Simulation summary

Mg2SiGeP4 in I-4 / PBEsol / formation energy: -0.4 eV/atom
InGaAl2Sb4 in Cm / PBE+D3 (remark: doubtful: it includes the strain energy of another functional's geometry) / formation energy: -0.1 eV/atom
Cu3In2AlO6 in C2/m / PBE / formation energy: -1.4 eV/atom
Hf4CN3 in R-3m / PBEsol / formation energy: -1.8 eV/atom
In5Ga3P3Sb5 in Pm / r2SCAN / formation energy: -0.2 eV/atom
CdSnP2 in R3m / PBE / formation energy: 0.0 eV/atom [experimental value: CdSnP2 (I-42d): formation enthalpy -89.8 kJ/mol]
HfZrMo4 in F-43m / r2SCAN (remark: doubtful: it includes the strain energy of another functional's geometry) / formation energy: -0.2 eV/atom
LaPrZn6Si4 in P6/mmm / PET-OMat-S (machine-learned potential) / formation energy: -0.2 eV/atom
TaNbAl6 in C2/m / rev-vdW-DF2 (remark: doubtful: it includes the strain energy of another functional's geometry) / formation energy: -0.4 eV/atom
InBi in P63/mmc / LDA (remark: doubtful: it includes the strain energy of another functional's geometry) / formation energy: 0.1 eV/atom
Ge3N4 in I-43d / WC (remark: doubtful: it includes the strain energy of another functional's geometry) / formation energy: -0.1 eV/atom [experimental value: Ge3N4 (phase not stated): formation enthalpy -15.1 kcal/mol (298 K)]
Pb3Zr2TiO9 in P3m1 / r2SCAN (remark: doubtful: it includes the strain energy of another functional's geometry) / formation energy: -2.7 eV/atom